As measured, TlBr (Pm-3m) has a bulk modulus of 22.25 GPa (CsCl type, single crystal, 298 K, adiabatic, ultrasonic pulse).
Q: What does DFT-LDA give for CsCl-type TlBr?
A: The bulk modulus K is 34 GPa.

Q: What does optB88-vdW give for PbBrF (P4/nmm, no. 129)?
A: The bulk modulus K is 45 GPa.

Q: What does BEEF-vdW give for NbSe₃ (P2₁/m, no. 11)?
A: The bulk modulus K is 24 GPa.

As measured, Mg2Pb (Fm-3m) has a bulk modulus of 38.6 GPa (Voigt average from measured stiffnesses).
Task: estimate the vdW-DF2 result for antifluorite Mg₂Pb.
Answer: bulk modulus K 26 GPa